First-principles data

A surface W atom (bonded to 10 W, and to 2 C and Ru of the adsorbate; 0.1 Å above the adsorbate-free surface's top heavy atom) beside intact adsorbed Ru(EtCp)2 on adsorbate-free W(110) (areal coverage of 0.88 per square nanometer) was studied in r²SCAN+rVV10 (remark: partly dissociated, with a bond stretched by over 18%), where its shortest W-W bond distance equals 2.75 Å, its longest W–W bond length equals 3.21 Å, its length of the shortest tungsten–carbon bond to the adsorbate equals 2.41 Å, its distance from W to its farthest bonded C neighbour in the adsorbate equals 2.47 Å and its W–Ru(ads) bond length equals 2.87 Å.